Simulation summary

atomic-C-covered Al-terminated D023-ZrAl₃(110) surface, surface cell area 1.47 nm² by optB88-vdW//rev-vdW-DF2 (remark: not checked against measurements) => mean formation energy per adsorbate (0.7 per nm², against CH4(g) and H2(g)) 1.85 eV